First-principles data

YLuSi2O7 (No. 5)
functional: TPSS
mean electron mass: 0.47 m_e

spinel CdAl2O4, -0.8% uniaxial deformation along [001]
functional: GLLB-SC
mean electron mass: 0.37 m_e